Computed values

Within DFT-r2SCAN, an Ir_{Hf} center in tetragonal hafnium oxide (remark: this charge state isn't settled) is found to have a nearest-neighbour distance dNN of Ir (neighbour: O), charge -3 of 2.03 Å and a displacement of Ir from the lattice site in charge state -3 of 1.22 Å.